Calculations on Rb$_{3}$TaPo$_{2}$S$_{2}$ (Fmm2, no. 42) with HSE06 yield a theoretical band gap of 2.21 eV.

Calculations on Cs$_{3}$Ag$_{3}$Bi$_{2}$ (R-3m, no. 166) with HSE06 yield a theoretical band gap of 1.58 eV.

With HSE06, we obtain for spinel MgRh2O4 (Fd-3m) a theoretical band gap of 3.10 eV.

Calculations on In$_{2}$Nb$_{3}$F$_{9}$ (C2/m, no. 12) with HSE06 yield a theoretical band gap of 2.04 eV.